DFT results

Task: estimate the r2SCAN+rVV10 result for bulk rutile RuO2 (stress-free) (remark: not checked against measurements).
Answer: lattice constant a 4.474 Å and lattice constant c 3.113 Å

Task: estimate the r2SCAN+rVV10 result for halite-type GaN with ytterbium replacing 25% of the host cations (stress-free, one quasi-random Ga36Yb12N48 cell) (remark: not checked against measurements).
Answer: lattice parameter a 4.406 Å